formula & symmetry & theory & calculated band gap [eV] \\
\hline
orthorhombic ScVAlAs & No. 31 & PBE & 0.00 \\